Calculated properties

Task: estimate the r²SCAN+rVV10 result for C8H8O4W [Aea2, #41].
Answer: main component V_zz of the EFG tensor at W 25.1 ×10²¹ V/m² and EFG asymmetry (W) 0.03

Task: estimate the r²SCAN result for KNaThF6 [P-3, #147].
Answer: second-order elastic constant C11 79.1 GPa, second-order elastic constant C12 38.8 GPa, second-order elastic constant C13 28.2 GPa, second-order elastic constant C33 66.2 GPa, second-order elastic constant C44 18.6 GPa and second-order elastic constant C14 2.2 GPa

Q: What does r²SCAN+rVV10 give for C24H32FeN8O4 [P-1, #2]?
A: The C 2p orbital occupancy per atom is 2.7, the centre of gravity of the occupied C 2p states with respect to the top of the valence band is -6.73 eV, the O 2p orbital occupancy per atom is 4.7 and the centre of gravity of the occupied O 2p states with respect to the top of the valence band is -5.12 eV.

Task: estimate the r²SCAN result for Sr2AuRhO6 [C2/m, #12].
Answer: conduction-band effective mass along b 4.0 m0, m_e* (4° from [001]) 6.1 m0 and CB effective mass m_e* at 4° from the a* direction 13 m0

Task: estimate the r²SCAN+rVV10 result for Cm2Sb [I4/mmm, #139].
Answer: heat of formation -0.86 eV atom⁻¹

Q: What does r²SCAN give for Mn3Co [P4/mmm, #123]?
A: The plasma frequency ω_p is 4.43 eV, the r.m.s. Fermi speed is 5.10 ×10⁵ m/s, the electrical resistivity times electron MFP is 13.1 ×10⁻¹⁶ Ω m², the minimum plasma frequency is 3.87 eV, the largest principal value of ω_p is 4.69 eV and the ρλ product along the best axis is 11.9 ×10⁻¹⁶ Ω m².

Task: estimate the r²SCAN+U+rVV10 result for CsTi(C2O4)2·5H2O [P2_1/m, #11].
Answer: modulus of rigidity 15.8 GPa, tensile modulus 40.8 GPa, Poisson's ratio σ 0.29, crystal density 2.64 g/cm^3, modulus of hydrostatic compression 25.7 GPa and Ranganathan–Ostoja-Starzewski anisotropy index 2.8

Task: estimate the r²SCAN result for Y3Rh9Sn3P2 [P-62m].
Answer: Re(ε) at 633 nm 1.4 and ε_2 at 633 nm 19